{"compound": "Ti10Ge3As3", "space_group": "P-62m", "method": "r²SCAN+rVV10", "surface energy of the most stable facet and termination [J/m^2]": 1.31, "work function Φ for the most stable facet and termination [eV]": 4.14}